tetragonal YMg3Zn4 [P4/mmm, #123] | DFT (r2SCAN) | electrons per atom (filled shells, Y 4d) 3.3 | band centre from the Fermi level (filled shells, Y 4d) -1.79 eV | electrons per atom (filled shells, Zn 3d) 10 | band centre from the Fermi level (filled shells, Zn 3d) -7.44 eV
monoclinic NaGa5I6 [C2/m, #12] | r2SCAN+rVV10 | electrons per atom (filled shells, Ga 4s) 1.9 | band centre from the valence band top (filled shells, Ga 4s) -3.94 eV | electrons per atom (filled shells, Ga 4p) 1.1 | electrons per atom (filled shells, I 5p) 5.2 | band centre from the valence band top (filled shells, I 5p) -2.66 eV
orthorhombic Cs4PuBr6 [Cmce, #64] | r2SCAN+U | electrons per atom (filled shells, Cs 5p) 6.0 | band centre from the valence band top (filled shells, Cs 5p) -10.74 eV | electrons per atom (filled shells, Pu 6d) 1.3 | electrons per atom (filled shells, Pu 5f) 6.0 | band centre from the valence band top (filled shells, Pu 5f) -0.33 eV | electrons per atom (filled shells, Br 4p) 5.6
monoclinic La6Sb3As2Se [C2/m, #12] | r2SCAN+rVV10 | electrons per atom (filled shells, La 5d) 2.0 | electrons per atom (filled shells, La 4f) 0.2 | band centre from the Fermi level (filled shells, La 4f) -1.84 eV | electrons per atom (filled shells, Sb 5s) 1.5 | band centre from the Fermi level (filled shells, Sb 5s) -8.90 eV | electrons per atom (filled shells, Sb 5p) 3.7
monoclinic ScHf2Fe4Si4 [C2/m, #12] | DFT (r2SCAN) | electrons per atom (filled shells, Sc 3d) 1.9 | band centre from the Fermi level (filled shells, Sc 3d) -2.25 eV | electrons per atom (filled shells, Hf 5d) 3.2 | band centre from the Fermi level (filled shells, Hf 5d) -2.92 eV | electrons per atom (filled shells, Fe 3d) 6.9 | band centre from the Fermi level (filled shells, Fe 3d) -2.49 eV
rhombohedral Tl8NpSe6 [R-3, #148] | r2SCAN+rVV10 | electrons per atom (filled shells, Se 4p) 4.4 | band centre from the valence band top (filled shells, Se 4p) -2.01 eV
LaSc4Si4 [P212121] | DFT (r2SCAN) | electrons per atom (filled shells, La 5d) 2.4 | band centre from the Fermi level (filled shells, La 5d) -2.46 eV | electrons per atom (filled shells, La 4f) 0.2 | band centre from the Fermi level (filled shells, La 4f) -1.78 eV | electrons per atom (filled shells, Sc 3d) 1.8 | band centre from the Fermi level (filled shells, Sc 3d) -1.77 eV
tetragonal Cs2Rb5O2Cl3 [I4/mmm, #139] | r2SCAN+rVV10 | electrons per atom (filled shells, Cl 3p) 5.8 | band centre from the valence band top (filled shells, Cl 3p) -4.22 eV
LiAlS3O6Cl4 [Pnma] | r2SCAN+rVV10 | electrons per atom (filled shells, Al 3p) 0.8 | band centre from the valence band top (filled shells, Al 3p) -2.11 eV | electrons per atom (filled shells, S 3p) 2.2 | band centre from the valence band top (filled shells, S 3p) -5.13 eV | electrons per atom (filled shells, Cl 3p) 5.5 | band centre from the valence band top (filled shells, Cl 3p) -1.08 eV
orthorhombic Ti2Pd6Cu [Fmmm, #69] | DFT (r2SCAN) | electrons per atom (filled shells, Ti 3d) 2.7 | band centre from the Fermi level (filled shells, Ti 3d) -3.08 eV | electrons per atom (filled shells, Pd 4d) 9.3 | band centre from the Fermi level (filled shells, Pd 4d) -3.50 eV | electrons per atom (filled shells, Cu 3d) 9.7 | band centre from the Fermi level (filled shells, Cu 3d) -3.22 eV
cubic NbRuCuSn [F-43m, #216] | DFT (r2SCAN) | electrons per atom (filled shells, Nb 4d) 4.3 | band centre from the valence band top (filled shells, Nb 4d) -2.63 eV | electrons per atom (filled shells, Ru 4d) 7.5 | band centre from the valence band top (filled shells, Ru 4d) -2.54 eV | electrons per atom (filled shells, Cu 3d) 9.7 | band centre from the valence band top (filled shells, Cu 3d) -3.32 eV
monoclinic CH3CoNa3O7P2 [P21/m, #11] | r2SCAN+rVV10 | electrons per atom (filled shells, Co 3d) 7.2 | band centre from the valence band top (filled shells, Co 3d) -1.84 eV | electrons per atom (filled shells, H 1s) 0.5 | band centre from the valence band top (filled shells, H 1s) -6.95 eV | electrons per atom (filled shells, C 2p) 3.6 | band centre from the valence band top (filled shells, C 2p) -6.29 eV
triclinic C11H11N5O5 [P-1, #2] | r2SCAN+rVV10 | electrons per atom (filled shells, C 2p) 2.5 | band centre from the valence band top (filled shells, C 2p) -5.71 eV | electrons per atom (filled shells, H 1s) 0.6 | band centre from the valence band top (filled shells, H 1s) -7.20 eV | electrons per atom (filled shells, O 2p) 4.5 | band centre from the valence band top (filled shells, O 2p) -4.37 eV
orthorhombic Zr3Zn3Al2 [Cmcm, #63] | DFT (r2SCAN) | electrons per atom (filled shells, Zr 4d) 3.3 | band centre from the Fermi level (filled shells, Zr 4d) -1.51 eV | electrons per atom (filled shells, Zn 3d) 9.9 | band centre from the Fermi level (filled shells, Zn 3d) -7.40 eV | electrons per atom (filled shells, Al 3p) 2.9 | band centre from the Fermi level (filled shells, Al 3p) -2.70 eV
monoclinic ZrRhP [P21/m, #11] | DFT (r2SCAN) | electrons per atom (filled shells, Zr 4d) 3.1 | band centre from the Fermi level (filled shells, Zr 4d) -3.21 eV | electrons per atom (filled shells, Rh 4d) 8.2 | band centre from the Fermi level (filled shells, Rh 4d) -3.31 eV | electrons per atom (filled shells, P 3p) 3.6 | band centre from the Fermi level (filled shells, P 3p) -5.06 eV
monoclinic ZrTi2Ni3PdAs4 [Pm, #6] | DFT (r2SCAN) | electrons per atom (filled shells, Pd 4d) 9.1 | band centre from the Fermi level (filled shells, Pd 4d) -3.99 eV | electrons per atom (filled shells, As 4s) 1.6 | band centre from the Fermi level (filled shells, As 4s) -12.26 eV | electrons per atom (filled shells, As 4p) 3.8 | band centre from the Fermi level (filled shells, As 4p) -4.42 eV